Simulation summary

With r2SCAN+rVV10, we obtain for monoclinic Sr4AsBr5 [No. 12] a distance between the nearest strontium and bromine atoms of 3.04 Å and a distance between the nearest strontium and arsenic atoms of 3.06 Å.